Calculated properties

Crystal & Space group & Theory & N_v*K* for holes (HSE06) & HSE06 hole effective mass along the lightest direction [m₀] & Largest eigenvalue of the HSE06 hole effective mass tensor [m₀] & Minimum same-k energy spacing between the topmost valence band and the next near the valence band maximum in HSE06 [eV] & Assured N_v*K* for holes (HSE06) & Assured hole DOS mass m_dh calculated with the HSE06 hybrid functional [m₀] \\
\hline
rhombohedral gallium(III) sulfide & R3̄m, #166 & hybrid DFT (HSE06) & 13.5 & 0.31 & 2.83 & 0.10 & 10.7 & 3.33 \\